## LaPdAu (Cmcm)
r²SCAN results
interband imaginary permittivity ε″ at 3 eV: 11
interband imaginary permittivity ε″ at 5 eV: 9.2

## La₃Ga₄Si₂ (#12)
r²SCAN results
interband imaginary permittivity ε″ at 0.5 eV: 13
interband imaginary permittivity ε″ at 0.75 eV: 16
interband imaginary permittivity ε″ at 1 eV: 22
interband imaginary permittivity ε″ at 1.25 eV: 28
interband imaginary permittivity ε″ at 1.5 eV: 33
interband imaginary permittivity ε″ at 2 eV: 17